DFT results

r2SCAN gives TaRh2 in Cmmm (-1.6% biaxial strain in the (001) plane) a maximum distance from Ta to its first-shell neighbors of 2.962 angstrom and a strain component in the direction normal to (001) of 1.592 %.